| formula | space group | theory | result |
|---|---|---|---|
| VTa2O6 | C2/m | r2SCAN+U and HSE06 | largest ωLO among the polar modes 875 cm⁻¹ |
| Zn3HgS4 | Pmn21 | r²SCAN | index of refraction for a-polarized light 2.450; refractive index for polarisation parallel to the b-axis 2.433; refractive index for light polarized along the c axis 2.473 |